We ran RPBE//r2SCAN+rVV10 on the etch step *RuO3 + *O → RuO4(g) (the Ru is an adatom, and takes O from the terrace) on (0001) surface of ruthenium carrying 8.9 O per nm² on the terrace (1.01 nm² cell) (remark: not checked against measurements) and found that its ΔE_rxn including desorption of the products is 2.22 eV, its ΔE_rxn before desorption of the products is 1.04 eV, its desorption energy of the product molecule is 1.18 eV, its ΔEr to the lowest-energy adsorbed product found is 1.02 eV and its desorption energy of the gas-phase product from its most stable adsorbed configuration found is 1.20 eV.

We ran optB88-vdW//rev-vdW-DF2 on Mo–O bond cleavage in adsorbed MoO on Mo(321), leaving Mo* and O* (remark: this method puts whole depositions too far uphill) and found that its energy of reaction with all species adsorbed separately is 0.19 eV.